Calculated properties

- Ca2TiO4 (space group Pbam, #55): vdW-DF3-opt1 V/N 12 Å³ per atom
- La3Ti3Al2C2 (space group Fmmm, #69): DFT-HSE06 bulk modulus 90 GPa